First-principles data

According to r2SCAN, Zn3Nb3C (space group #227) has an electric field gradient (EFG) Vzz at niobium nuclei of -14.1 ×10²¹ V/m², a quadrupole asymmetry parameter for niobium of 0.11, a Nb quadrupolar coupling constant CQ (absolute value) of 109 MHz, a highest nuclear quadrupole resonance frequency of niobium of 18.2 MHz, an electric field gradient (EFG) Vzz at carbon nuclei of -0.18 ×10²¹ V/m² and a quadrupole asymmetry parameter for carbon of 0.00.